Computed values

When substitutional technetium on the indium site (Tc(In)) in bixbyite In2O3 in Ia-3, no. 206 (charge +3, spin 1/2, on the In site with 6 O at a mean 2.19 Å, about C2 symmetry, nucleus: In with 5 O at 2.12 to 2.18 Å, 3.49 Å from the atom with the most spin, mean of 2 alike) is calculated with r²SCAN on HSE06 geometries, the indium-115 quadrupole coupling constant eQV_zz/h is 217 MHz and the net spin within the atom's Voronoi cell is 0.002 electrons.